| Crystal | Space group | System | Method | Result |
|---|---|---|---|---|
| AlAs | - | P migration by the interstitial mechanism, zinc-blende, charge +1 | DFT-HSE06 | 3D migration barrier 0.79 eV |
| rock-salt YAs | Fm-3m | (110) surface, ending in YAs over YAs | DFT-r2SCAN | E_surf 1.5 J/m2 |